| formula | space group | method | remark | result |
|---|---|---|---|---|
| Br3 K2 Na1 | I4/mmm | DFT-r2SCAN | - | harmonic mean of the directional hole effective masses 1.501 mₑ |
| Ra3 Se4 Sr1 | Cmmm | DFT (LDA) | doubtful | harmonic mean of the directional hole effective masses 0.533 mₑ |
| Ba1 I1 Te1 | Immm | TASK | doubtful | harmonic mean of the directional hole effective masses 1.409 mₑ |
| GaAl2BN4 | I-4 | DFT-PBEsol | - | harmonic mean of the directional hole effective masses 0.616 mₑ; G_VRH 144.5 GPa; modulus of elasticity (Hill average) 358.7 GPa; elastic stiffness constant C11 358.1 GPa; elastic stiffness constant C12 162.3 GPa |
| C1 F1 O3 Rb3 | P63/m | DFT-PBEsol | doubtful | harmonic mean of the directional hole effective masses 4.407 mₑ |
| As1 In5 P4 | I-4m2 | DFT (LDA) | - | harmonic mean of the directional hole effective masses 0.066 mₑ; G_VRH 32.71 GPa; modulus of elasticity (Hill average) 84.65 GPa; elastic stiffness constant C11 119.4 GPa; elastic stiffness constant C12 31.83 GPa |
| Ag1 B1 S2 | I-42d | r2SCAN+D4 | doubtful | harmonic mean of the directional hole effective masses 0.812 mₑ |
| LiZnSBr | P3m1 | v2-sregTM | doubtful | harmonic mean of the directional hole effective masses 0.476 mₑ |
| Al1 P1 S1 Si1 | P3m1 | GAM | - | harmonic mean of the directional hole effective masses 0.587 mₑ |
| BiSbSeTe2 | P2/m | r2SCAN+D3(BJ) | - | harmonic mean of the directional hole effective masses 0.139 mₑ; highest Gamma-point phonon wavenumber of the calculated cell 172.2 1/cm; ΔH_mix relative to Sb2SeTe2 (R-3m) and Bi2SeTe2 (R-3m) 2.173 meV atom⁻¹ |
| Ca1 Cd1 Mg2 O4 | Cmmm | SG4 | doubtful | harmonic mean of the directional hole effective masses 0.890 mₑ |
| Cs1 Li2 Rb1 Se2 | P4mm | DFT-PBEsol | - | harmonic mean of the directional hole effective masses 0.874 mₑ; G_VRH 12.78 GPa; modulus of elasticity (Hill average) 31.90 GPa; elastic stiffness constant C11 43.49 GPa; elastic stiffness constant C12 10.10 GPa |
| O6 Ra2 W1 Zn1 | Fm-3m | DFT-PBEsol | - | harmonic mean of the directional hole effective masses 0.947 mₑ; G_VRH 51.14 GPa; modulus of elasticity (Hill average) 136.3 GPa; elastic stiffness constant C11 167.2 GPa; elastic stiffness constant C12 119.7 GPa |
| As1 Ca2 Mg2 P3 Sr2 | Cm | HISS | - | harmonic mean of the directional hole effective masses 0.431 mₑ; ΔH_mix relative to SrCaMgP2 (Cmc21) and SrCaMgAs2 (Cmc21) 2.821 meV atom⁻¹ |
| Cs1 I1 N3 Rb1 | P4212 | DFT-HSE06 | doubtful | harmonic mean of the directional hole effective masses 1.468 mₑ |
| lithium azide | R-3m | DFT-PBEsol | doubtful | harmonic mean of the directional hole effective masses 2.005 mₑ |